With DFT (r2SCAN), we obtain for chalcopyrite CuGaS2 (space group I-42d) an enthalpy of formation of -0.7 eV per atom.

With r2SCAN with spin-orbit coupling, we obtain for monoclinic Ga₂AgS₃I (space group Cm) an Eg (r2SCAN+SOC) of 1.52 eV.

With r2SCAN+rVV10, we obtain for rhombohedral BiSr₂I (space group R-3m) a ρ of 5.27 g/cm³, an energy above the convex hull of competing phases of 14 meV atom⁻¹ and a cohesion energy of 3.44 eV per atom.

With DFT (r2SCAN), we obtain for inverse Heusler CoMn₂Si (space group F-43m) a largest local moment of 3.08 μB, a magnetic polarization J of 0.78 T and a magnitude of the spin polarization at the Fermi level of 100 %.

With DFT (r2SCAN), we obtain for tetragonal Rh₅LaSi₂ (space group I4/mmm) a ρ of 9.75 g/cm³, an energy above the convex hull of competing phases of 126 meV atom⁻¹, a cohesion energy of 5.79 eV per atom and a Fermi-level density of states of 0.67 per eV per atom.